Computed values

RPBE run on hcp cobalt metal (P6_3/mmc), migration of the Ag(Co)–Vac(Co) pair, path: the lowest for long-range travel within one plane (remark: a rival form or path lies close; this method missed its lab check) finished: migration volume ΔV_m = ∂E_m/∂P = 2.0 Å³, ∂E_m/∂ε_biax in the (001) plane, tensile strain positive = -21 meV/%, minimum strain derivative of the migration barrier over orientations, uniaxial stress along [100] (tensile strain positive) = -32 meV/%, max. dE_m/dε over orientations (uniaxial stress ∥ [100], tensile ε > 0) = 47 meV/%
DFT (r2SCAN) run on 3C-carborundum (F-43m), Ga interstitial migration, path: the lowest for long-range travel, charge +3 (remark: a rival form or path lies close; not checked against measurements) finished: migration volume ΔV_m = ∂E_m/∂P = 1.9 Å³, ∂E_m/∂ε_biax in the (001) plane, tensile strain positive = -36 meV/%, minimum strain derivative of the migration barrier over orientations, uniaxial stress along [110] (tensile strain positive) = -61 meV/%, max. dE_m/dε over orientations (uniaxial stress ∥ [110], tensile ε > 0) = 22 meV/%
RPBE run on molybdenum (Mo), migration of the Pt(Mo)–Vac(Mo) pair, path: the lowest for long-range travel (remark: a rival form or path lies close; the same calculation in PBEsol missed its lab check) finished: migration volume ΔV_m = ∂E_m/∂P = 0.5 Å³, minimum ∂E_m/∂ε_biax over orientations, (110) plane, tensile strain positive = -79 meV/%, maximum ∂E_m/∂ε_biax over orientations, (110) plane, tensile strain positive = 26 meV/%, minimum strain derivative of the migration barrier over orientations, uniaxial stress along [100] (tensile strain positive) = -49 meV/%, max. dE_m/dε over orientations (uniaxial stress ∥ [100], tensile ε > 0) = 18 meV/%
DFT (PBEsol) run on zincblende Si0.5Ge0.5, Au interstitial migration, an ordered alloy, path: the lowest for long-range travel, charge -1 (remark: a rival form or path lies close; not checked against measurements) finished: migration volume ΔV_m = ∂E_m/∂P = 0.2 Å³, ∂E_m/∂ε_biax in the (001) plane, tensile strain positive = -1 meV/%, minimum strain derivative of the migration barrier over orientations, uniaxial stress along [110] (tensile strain positive) = -56 meV/%, max. dE_m/dε over orientations (uniaxial stress ∥ [110], tensile ε > 0) = 55 meV/%
hybrid DFT (HSE06) run on rhombohedral lanthanum aluminium oxide (R-3c), C interstitial migration, path: the lowest for long-range travel within one plane, charge +4 (remark: rough, as the host's stress is far from linear; a rival form or path lies close; depends on the cell's size; not checked against measurements) finished: migration volume ΔV_m = ∂E_m/∂P = 3.6 Å³, ∂E_m/∂ε_biax in the (001) plane, tensile strain positive = 156 meV/%, minimum strain derivative of the migration barrier over orientations, uniaxial stress along [100] (tensile strain positive) = -56 meV/%, max. dE_m/dε over orientations (uniaxial stress ∥ [100], tensile ε > 0) = 162 meV/%
DFT (r2SCAN) run on indium monophosphide (InP), Ru interstitial migration, path: the lowest for long-range travel, charge 0 (remark: a rival form or path lies close; this method missed its lab check) finished: migration volume ΔV_m = ∂E_m/∂P = 2.0 Å³, minimum ∂E_m/∂ε_biax over orientations, (001) plane, tensile strain positive = -17 meV/%, maximum ∂E_m/∂ε_biax over orientations, (001) plane, tensile strain positive = 10 meV/%, minimum strain derivative of the migration barrier over orientations, uniaxial stress along [110] (tensile strain positive) = -31 meV/%, max. dE_m/dε over orientations (uniaxial stress ∥ [110], tensile ε > 0) = 15 meV/%
hybrid DFT (HSE06) run on carbon (C) (Fd-3m), Pd interstitial migration, path: the lowest for long-range travel, charge 0 (remark: the same calculation in r2SCAN missed its lab check) finished: migration volume ΔV_m = ∂E_m/∂P = 0.1 Å³, minimum ∂E_m/∂ε_biax over orientations, (001) plane, tensile strain positive = -24 meV/%, maximum ∂E_m/∂ε_biax over orientations, (001) plane, tensile strain positive = 7 meV/%, minimum strain derivative of the migration barrier over orientations, uniaxial stress along [110] (tensile strain positive) = -380 meV/%, max. dE_m/dε over orientations (uniaxial stress ∥ [110], tensile ε > 0) = 383 meV/%
DFT (PBEsol) run on elemental rhodium (Rh), migration of the Mo(Rh)–Vac(Rh) pair, path: the lowest for long-range travel (remark: this method missed its lab check) finished: migration volume ΔV_m = ∂E_m/∂P = 2.0 Å³, minimum ∂E_m/∂ε_biax over orientations, (111) plane, tensile strain positive = -56 meV/%, maximum ∂E_m/∂ε_biax over orientations, (111) plane, tensile strain positive = -54 meV/%, minimum strain derivative of the migration barrier over orientations, uniaxial stress along [100] (tensile strain positive) = -109 meV/%, max. dE_m/dε over orientations (uniaxial stress ∥ [100], tensile ε > 0) = 33 meV/%